According to LAK on r2SCAN geometries, a Zn atom (bonded to 4 O; 3.88 Å from the defect) at interstitial H (charge -1; as a hydroxyl; nearest metals Zn at 2.5 Å, Zn at 2.5 Å, In at 2.7 Å, Ga at 2.7 Å and Zn at 3.2 Å) in amorphous In-Ga-Zn-O (In:Ga:Zn = 2:1:3) (remark: such values missed their lab check; a learned potential made the glass; it may ionize in a larger cell; metals trap two of the electrons, and in HSE06 such forms are almost never as stable as charge +1) has an electric quadrupole interaction constant C_Q(⁶⁷Zn) of 27.3 MHz.
According to LAK on r2SCAN geometries, a Zn atom (bonded to 4 O; 3.61 Å from the defect) at interstitial H (charge +1; as a hydroxyl; nearest metals Zn at 2.4 Å, Zn at 2.5 Å, Zn at 2.5 Å, Ga at 3.0 Å and Zn at 3.0 Å) in gallium zinc oxide (amorphous, 1 Ga per 1 Zn) (remark: such values missed their lab check; a learned potential made the glass) has an electric quadrupole interaction constant C_Q(⁶⁷Zn) of 23.4 MHz.